{"compound": "MgHg₂Te₃", "space_group": "Cc", "system": "(010) surface plane, 13.7 Å thick film", "method": "PBEsol+D3(BJ)", "remark": "doubtful: it includes the strain energy of another functional's geometry", "surface energy [J m⁻²]": 0.50}
{"compound": "AlSiO₃", "space_group": "P-31m", "system": "(10-10) surface plane, 12.3 Å thick film", "method": "r²SCAN+D4", "surface energy [J m⁻²]": 1.72}
{"compound": "ZrMoN", "space_group": "P4/nmm", "system": "(100) surface plane, 8.0 Å thick film", "method": "SCAN+rVV10", "remark": "doubtful: it includes the strain energy of another functional's geometry", "surface energy [J m⁻²]": 3.35}
{"compound": "BaSr₂Sc₂O₆", "space_group": "I4/mmm", "system": "(101) surface plane, 4.0 Å thick film", "method": "SevenNet-l3i5 (machine-learned potential)", "surface energy [J m⁻²]": 0.63}
{"compound": "Ba₂ScO₄", "space_group": "I4/mmm", "system": "(001) surface plane, 13.2 Å thick film", "method": "AM05", "remark": "doubtful: it includes the strain energy of another functional's geometry", "surface energy [J m⁻²]": 0.54}
{"compound": "Ca2LaIr", "space_group": "Pnma", "system": "(100) surface, 11.3 Å film", "method": "SCAN+rVV10", "remark": "doubtful: it includes the strain energy of another functional's geometry", "surface energy [J m⁻²]": 0.99}
{"compound": "ordered Mg₀.₄Cd₀.₆S", "space_group": "R-3m", "system": "(11-20) surface plane, 5.6 Å thick film", "method": "DFT (r2SCAN)", "surface energy [J m⁻²]": 0.98}
{"compound": "BaIrNiCu", "space_group": "R3m", "system": "(11-20) surface plane, 8.4 Å thick film", "method": "rMS-RPBEl", "remark": "doubtful: it includes the strain energy of another functional's geometry", "surface energy [J m⁻²]": 1.31}
{"compound": "BaZnAlSi₂", "space_group": "I-4m2", "system": "(100) surface plane, 8.9 Å thick film", "method": "r²SCAN+SOC", "surface energy [J m⁻²]": 0.69}
{"compound": "SrNiCu₂", "space_group": "R-3m", "system": "(10-10) surface plane, 5.9 Å thick film", "method": "hybrid DFT (HSE06)", "remark": "doubtful: it includes the strain energy of another functional's geometry", "surface energy [J m⁻²]": 1.17}
{"compound": "HfOsAs", "space_group": "P-62m", "system": "(10-10) surface plane, 5.6 Å thick film", "method": "hybrid DFT (HSE06)", "remark": "doubtful: it includes the strain energy of another functional's geometry", "surface energy [J m⁻²]": 2.18}
{"compound": "ordered Rb₀.₅K₀.₅Cl", "space_group": "Fm-3m", "system": "(110) surface plane, 10.8 Å thick film", "method": "DFT-PBEsol", "surface energy [J m⁻²]": 0.19}
{"compound": "CsRbAuP", "space_group": "Ama2", "system": "(010) surface plane, 19.0 Å thick film", "method": "PET-MAD-S 1.6 (machine-learned potential)", "surface energy [J m⁻²]": 0.43}
{"compound": "Co₂Al", "space_group": "Cmmm", "system": "(100) surface plane, 6.0 Å thick film", "method": "PET-OMat-S (machine-learned potential)", "surface energy [J m⁻²]": 2.07}
{"compound": "Ag3Cu2", "space_group": "P4mm", "system": "(110) surface, 6.1 Å film", "method": "DFT (r2SCAN)", "surface energy [J m⁻²]": 1.17}
{"compound": "Hf₃Zr₂Mn", "space_group": "Cmmm", "system": "(100) surface plane, 7.3 Å thick film", "method": "DFT (LDA)", "remark": "doubtful: it includes the strain energy of another functional's geometry", "surface energy [J m⁻²]": 1.94}
{"compound": "CaFeSn3", "space_group": "I4mm", "system": "(100) surface, 9.4 Å film", "method": "SCAN+rVV10", "remark": "doubtful: it includes the strain energy of another functional's geometry", "surface energy [J m⁻²]": 0.77}
{"compound": "PtAg", "space_group": "P4/nmm", "system": "(110) surface, 3.9 Å film", "method": "EAM (force field)", "surface energy [J m⁻²]": 1.73}
{"compound": "ZnSiO₃", "space_group": "Pnc2", "system": "(010) surface plane, 3.6 Å thick film", "method": "hybrid DFT (HSE06)", "surface energy [J m⁻²]": 1.01}
{"compound": "Ba₄P₂O", "space_group": "Cmce", "system": "(110) surface plane, 9.7 Å thick film", "method": "vdW-DF-C09", "remark": "doubtful: it includes the strain energy of another functional's geometry", "surface energy [J m⁻²]": 0.85}
{"compound": "Ag₂SeO₄", "space_group": "Fddd", "system": "(001) surface plane, 9.4 Å thick film", "method": "hybrid DFT (HSE06)", "surface energy [J m⁻²]": 0.29}
{"compound": "SrGeF6", "space_group": "Fm-3m", "system": "(110) surface, 14.9 Å film", "method": "PET-MAD-S 1.6 (machine-learned potential)", "surface energy [J m⁻²]": 0.61}
{"compound": "NaCuF₃", "space_group": "Pnma", "system": "(100) surface plane, 11.1 Å thick film", "method": "PET-OMat-S (machine-learned potential)", "surface energy [J m⁻²]": 0.29}
{"compound": "PbSb2O6-type MnSb₂O₆", "system": "(11-20) surface plane, 7.8 Å thick film", "method": "SevenNet-l3i5 (machine-learned potential)", "surface energy [J m⁻²]": 1.19}
{"compound": "BaIn₄Ge₂", "space_group": "P4₂/mnm", "system": "(001) surface plane, 11.2 Å thick film", "method": "SOGGA", "remark": "doubtful: it includes the strain energy of another functional's geometry", "surface energy [J m⁻²]": 0.59}
{"compound": "Sc₅ZrSb₆", "space_group": "C2/m", "system": "(010) surface plane, 6.1 Å thick film", "method": "DFT (r2SCAN)", "surface energy [J m⁻²]": 1.15}
{"compound": "AgCu₄Al₂", "space_group": "I4/mmm", "system": "(100) surface plane, 7.5 Å thick film", "method": "vdW-DF2", "remark": "doubtful: it includes the strain energy of another functional's geometry", "surface energy [J m⁻²]": 1.16}
{"compound": "BaPt2GeBi", "space_group": "P21/m", "system": "(100) surface, 9.5 Å film", "method": "SCAN+rVV10", "remark": "doubtful: it includes the strain energy of another functional's geometry", "surface energy [J m⁻²]": 0.80}
{"compound": "UNi₂P₂", "space_group": "I4/mmm", "system": "(100) surface plane, 7.4 Å thick film", "method": "PBEsol+SOC", "surface energy [J m⁻²]": 2.10}
{"compound": "YTaN₂", "space_group": "R-3m", "system": "(10-10) surface plane, 3.7 Å thick film", "method": "r²SCAN+SOC", "remark": "doubtful: it includes the strain energy of another functional's geometry", "surface energy [J m⁻²]": 2.10}
{"compound": "KAg₂SbSe₄", "space_group": "I-42m", "system": "(100) surface plane, 17.5 Å thick film", "method": "DFT (r2SCAN)", "remark": "doubtful: the cells may differ in a second way, such as a distortion that only some of them made, so their differences needn't come from the stated change", "surface energy [J m⁻²]": 0.14}
{"compound": "FeCoNi3", "space_group": "R3m", "system": "(11-20) surface, 8.6 Å film", "method": "DFT-PBEsol", "surface energy [J m⁻²]": 2.74}